DFT results

1. amorphous In-Zn mixed oxide with a molar In-to-Zn ratio of 5:1, In atom (bonded to 6 O at 2.16 to 2.32 Å), undefected host, quenched structure no. 5: HSE06 on r2SCAN geometries (remark: such values missed their lab check, which had only other elements; a learned potential made the glass; the sign means little, as η is near 1) nuclear quadrupole interaction constant C_Q(¹¹⁵In) -131 MHz